{"formula": "atomic H adsorbed on Ru/Si-terminated CsCl-type RuSi(110) precovered with 3.1 PF3 per nm²", "case": "A = 0.97 nm²", "xc": "rev-vdW-DF2", "shortest bond from adsorbate H to surface Ru [Å]": 1.64}